We ran transition-state theory on rev-vdW-DF2//r²SCAN+rVV10 (no better than guessing on published processes) on the initial uptake of bis(cyclopentadienyl)ruthenium with no inhibitor on Si(110), with one H on each top Si atom versus amorphous SiO2 with 4.1 OH per nm² (precursor at 10 Pa) (remark: this method missed its lab check on sticking probabilities; first steps on ideal surfaces, not a film's selectivity; one patch of a glass that a learned potential made; the slab has a lower form; this approach missed its lab check on selectivity) and found that its uptake-rate ratio, H-terminated Si(110) over SiO₂, as log10, at 150 °C is -7.7, its uptake-rate ratio, H-terminated Si(110) over SiO₂, as log10, at 250 °C is -6.9 and its uptake-rate ratio, H-terminated Si(110) over SiO₂, as log10, at 350 °C is -6.3.